* hydroxylated monoclinic HfO2(-111), with 2.3 terminal OH, 2.3 bridging OH and 2.3 H2O per nm², N atom (bonded to 2 H and C, and to Hf of the surface; donating an H bond to O) of intact adsorbed aniline, coverage 0.76 per nm²: r2SCAN+rVV10 minimum N–H bond length 1.01 Å, length of the longest nitrogen–hydrogen bond 1.02 Å, interatomic distance between bonded N and C atoms 1.42 Å, d(N–Hf_surf) 2.46 Å, length of the hydrogen bond donated to oxygen, measured between H and the acceptor 2.15 Å, Δz above the uppermost heavy atom of the adsorbate-free surface 0.5 Å